First-principles data

[r2SCAN+D3(BJ)] USbAsO6 (space group C2/m), 2/2 superlattice: avg. distance from Sb to its 4 NNs = 2.079 Å, avg. distance from As to its 4 NNs = 1.947 Å